Calculated properties

an O vacancy with 2 N in place of 2 O beside it near the interface of amorphous Al2O3 on amorphous In3GaZn2O8, 0.4 Å into the amorphous In3GaZn2O8 from interface 1 by r²SCAN (remark: one site in one model; one charge is only metastable; the glass itself may hold the carrier; an unsure charge correction; the same calculation in HSE06 missed its lab check) → transition level above valence band of amorphous In3GaZn2O8 (+4/+3) 1.31 eV